Calculated properties

Formula; Symmetry; Method; Result
monoclinic Cs₂PbPoSe; P2₁/m; r2SCAN+rVV10; "band center ε_6p − E_VBM of occupied Po states -1.06 eV; per-atom electron population of the occupied Se(4p) states 5.0; band center ε_4p − E_VBM of occupied Se states -1.22 eV"
tetragonal K₂TeBr₂Cl₄; I4/m; r2SCAN+rVV10; "band center ε_4p − E_VBM of occupied Br states -1.89 eV; per-atom electron population of the occupied Cl(3p) states 5.5; band center ε_3p − E_VBM of occupied Cl states -2.26 eV"